Simulation summary

hexagonal close-packed Ta
functional: WC
remark: doubtful
Fermi velocity averaged over the Fermi surface: 4.627 10⁵ m/s